Within SevenNet-0 (machine-learned potential), monoclinic HfO₄Zr [P2₁/c] is found to have an energy per atom referenced to the Pc structure of 10.64 meV/atom.